Computed values

- S at an Al site of the [1-10] Σ3 (112) symmetric tilt grain boundary in ordered L1_2 Al3Sc, 1 solute atom per 1.64 nm²: DFT (PBEsol) (remark: not checked against measurements) segregation energy from a substitutional site in bulk Al3Sc (negative if bound) (most stable site) -1.39 eV
- Al3Sc(111)/SiO2(0001) coincidence interface (α-quartz, O-terminated), P on Al site, solute at an Al site, 1.1 Å from the interface plane, 0.87 nm² of interface per solute atom, matching 3:4 surface unit cells, rotated 30°, SiO2 at 1.7% and 1.7% strain: DFT (r2SCAN) (remark: not checked against measurements; an idealized interface, with no sites tried inside the SiO2; the partner has distorted; a lower structure may exist) segregation energy from a substitutional site in bulk Al3Sc (negative if bound) -1.95 eV
- Sc substituting for Al at the coincidence interface of Al3Sc(111) with N-terminated TiN(111), substituting on the most open Al site, one antisite atom per 0.87 nm², matched at 1:4 surface cells, rotated by 0°, TiN strained by -3.4% and -3.4%: DFT (r2SCAN) (remark: not checked against measurements; an idealized interface, with no sites tried inside the TiN) segregation energy from a substitutional site in bulk Al3Sc (negative if bound) 0.02 eV
- Sc_Al substitutional defect at the coincidence-site interface of Al3Sc(111) and N-terminated WC-structured TaN(0001), substituting on the most compressed Al site, one antisite atom per 0.87 nm², matched at 1:4 surface cells, rotated by 0°, TaN strained by -1.6% and -1.6%: DFT (r2SCAN) (remark: not checked against measurements; an idealized interface, with no sites tried inside the TaN) segregation energy from a substitutional site in bulk Al3Sc (negative if bound) -1.73 eV
- Al substituting for Sc at the coincidence interface of Al3Sc(111) with Si-terminated 3C-SiC(111), interface supercell with 4:13 surface cells, twist 13.9°, SiC strain components 4.1% and 4.1%, 1 antisite atom per 1.16 nm²: RPBE (remark: not checked against measurements; an idealized interface, with no sites tried inside the SiC) segregation energy from a substitutional site in bulk Al3Sc (negative if bound) (most stable site) -1.08 eV
- substitutional Si on the Al site at the Al3Sc(111)/Ru(0001) coincidence interface, on the Al site 1.1 Å from the interface, 1 solute atom per 0.87 nm², 3:13 surface cell match, 16.1° rotation, Ru strained by 2.7% and 2.7%: DFT (r2SCAN) (remark: not checked against measurements; an idealized interface, with no sites tried inside the Ru) segregation energy from a substitutional site in bulk Al3Sc (negative if bound) -0.13 eV
- Si substituting for Sc at the coincidence interface of Al3Sc(111) with two sheets of graphene, area per solute 0.87 nm², commensurate at 3:16 surface cells, twist angle of 30°, in-plane strains of 1.8% and 1.8% in the graphene: rev-vdW-DF2 (remark: not checked against measurements; an idealized interface, with no sites tried inside the graphene; the solute relaxes over 1 Å off that site) segregation energy from a substitutional site in bulk Al3Sc (negative if bound) (most stable site) -0.98 eV
- S substituting for Sc at the metastable form of the coincidence interface of Al3Sc(111) with N-terminated wurtzite AlN(000-1), solute at an Sc site, 1.2 Å from the interface plane, 1.16 nm² of interface per solute atom, matching 4:13 surface unit cells, rotated 13.9°, AlN at 3.2% and 3.2% strain: DFT (r2SCAN) (remark: not checked against measurements; an idealized interface, with no sites tried inside the AlN; the clean interface may be only metastable; the solute relaxes over 1 Å off that site) segregation energy from a substitutional site in bulk Al3Sc (negative if bound) -2.64 eV
- substitutional Si on the Sc site at the Al3Sc(111)/Ti(0001) coincidence interface, on the Sc site 1.3 Å from the interface, 1 solute atom per 0.87 nm², 1:4 surface cell match, 0° rotation, Ti strained by -1.6% and -1.6%: DFT (r2SCAN) (remark: not checked against measurements; an idealized interface, with no sites tried inside the Ti) segregation energy from a substitutional site in bulk Al3Sc (negative if bound) -2.00 eV